| Compound | System | Theory | Remark | Ground-state intrinsic atomic orbital (IAO) charge on the zinc atom [e] |
|---|---|---|---|---|
| amorphous SiO2 on amorphous InGaZnO4 | Zn atom (bonded to 4 O at 1.88 to 2.08 Å; 2.0 Å from the defect's centre; 1.1 Å into the amorphous InGaZnO4 from the interface) at an O vacancy (charge +2; 2.2 Å into the amorphous InGaZnO4 from the interface) in a stack | HSE06 | one small model of the interface; includes a wider rearrangement of the stack; an unsure alignment; the defect has rebonded away from its first site | 1.53 |